Computed values

r²SCAN run on orthorhombic AmSb3O9 (space group Cmcm) finished: E_form = -1.87 eV per atom